Simulation summary

Task: estimate the DFT-r2SCAN result for Ga1 Hg2 Mg5 in I4/mcm, tetragonal.
Answer: density 5.98 g/cm³, energy above competing phases 20 meV/atom, cohesive energy 1.73 eV/atom and states at Fermi level 0.34 per eV per atom

Task: estimate the r2SCAN+rVV10 result for F22 Hf4 K8 O2 in P-1, triclinic.
Answer: density 4.82 g/cm³, energy above competing phases 24 meV/atom and cohesive energy 5.24 eV/atom

Q: What does DFT-r2SCAN give for Al1 Au1 S2 in I-42d, tetragonal?
A: The density is 5.74 g/cm³, the energy above competing phases is 146 meV/atom and the cohesive energy is 3.94 eV/atom.

Task: estimate the DFT-r2SCAN result for N1 Tc3 in P63/mmc, hexagonal.
Answer: density 10.72 g/cm³, energy above competing phases 52 meV/atom, cohesive energy 6.04 eV/atom and states at Fermi level 0.67 per eV per atom

Q: What does DFT-r2SCAN give for Co3Ni4Si13As in R3?
A: The density is 5.23 g/cm³, the energy above competing phases is 46 meV/atom, the cohesive energy is 4.95 eV/atom and the states at Fermi level is 0.14 per eV per atom.

Task: estimate the r2SCAN+rVV10 result for B3 W2 in R-3m, rhombohedral.
Answer: density 13.11 g/cm³, cohesive energy 7.43 eV/atom and states at Fermi level 0.334 per eV per atom

Q: What does r2SCAN+rVV10 give for Se3 Si2 Te1 in C2, monoclinic?
A: The density is 4.22 g/cm³, the energy above competing phases is 16 meV/atom and the cohesive energy is 3.76 eV/atom.

Task: estimate the DFT-r2SCAN result for ZrNbAs in Pnma.
Answer: density 7.85 g/cm³, energy above competing phases -97 meV/atom, cohesive energy 5.99 eV/atom and states at Fermi level 0.46 per eV per atom

Task: estimate the DFT-r2SCAN result for Al2 Ga2 Os1 Ru1 in P4/mmm, tetragonal.
Answer: density 9.70 g/cm³, cohesive energy 5.05 eV/atom and states at Fermi level 0.078 per eV per atom

Q: What does r2SCAN+U give for Ga2 Na3 O12 V3 in C2/c, monoclinic?
A: The density is 3.82 g/cm³ and the energy above competing phases is 3 meV/atom.

Q: What does DFT-r2SCAN give for Al1 Cu6 Zn2 in Cmmm, orthorhombic?
A: The density is 8.20 g/cm³, the energy above competing phases is 8 meV/atom, the cohesive energy is 3.45 eV/atom and the states at Fermi level is 0.29 per eV per atom.

Task: estimate the DFT-r2SCAN result for Sc3C4 in P2/c.
Answer: density 3.63 g/cm³, energy above competing phases 28 meV/atom, cohesive energy 6.60 eV/atom and states at Fermi level 0.28 per eV per atom

Q: What does r2SCAN+rVV10 give for K3TaS4 in R3m?
A: The density is 3.17 g/cm³ and the cohesive energy is 4.38 eV/atom.

Task: estimate the r2SCAN+rVV10 result for As1 Cs2 Sb1 in P212121, orthorhombic.
Answer: density 4.60 g/cm³, energy above competing phases 26 meV/atom and cohesive energy 2.45 eV/atom

Q: What does r2SCAN+rVV10 give for In2 Ir3 Li3 in P-4m2, tetragonal?
A: The density is 11.59 g/cm³, the energy above competing phases is 120 meV/atom, the cohesive energy is 4.31 eV/atom and the states at Fermi level is 0.33 per eV per atom.

Task: estimate the DFT-r2SCAN result for BiCuS in P1.
Answer: density 7.06 g/cm³, energy above competing phases 75 meV/atom, cohesive energy 3.21 eV/atom and states at Fermi level 0.09 per eV per atom

Task: estimate the DFT-r2SCAN result for Ag2 Si1 Te4 Zn1 in Pc, monoclinic.
Answer: density 5.69 g/cm³, energy above competing phases -7 meV/atom and cohesive energy 2.85 eV/atom

Task: estimate the r2SCAN+U result for B1 Cr3 O6 in Pnma, orthorhombic.
Answer: density 4.74 g/cm³ and energy above competing phases 21 meV/atom

Q: What does DFT-PBEsol give for Bi3 Cu1 La5 in P63/mcm, hexagonal?
A: The density is 8.52 g/cm³, the energy above competing phases is 6 meV/atom and the states at Fermi level is 1.23 per eV per atom.

Q: What does DFT-r2SCAN give for Mo1 Si1 Ti2 in Ama2, orthorhombic?
A: The density is 6.08 g/cm³, the energy above competing phases is 94 meV/atom, the cohesive energy is 5.40 eV/atom and the states at Fermi level is 0.96 per eV per atom.

Q: What does DFT-r2SCAN give for B8 Hf3 Li1 in P6/mmm, hexagonal?
A: The density is 8.87 g/cm³, the energy above competing phases is 72 meV/atom, the cohesive energy is 6.66 eV/atom and the states at Fermi level is 0.13 per eV per atom.

Task: estimate the r2SCAN+U result for Cu1 Nb2 O6 in Pbcn, orthorhombic.
Answer: density 5.60 g/cm³ and energy above competing phases -5 meV/atom
Experimentally, Cu1 Nb2 O6 (phase not stated) has a density of 5.6 g/cm³.

Task: estimate the DFT-r2SCAN result for As1 O7 Sm3 in P21/c, monoclinic.
Answer: density 6.69 g/cm³ and energy above competing phases 24 meV/atom

Q: What does DFT-r2SCAN give for Al2 Ge1 N4 Zn1 in I-42m, tetragonal?
A: The density is 4.74 g/cm³, the energy above competing phases is 9 meV/atom and the cohesive energy is 4.94 eV/atom.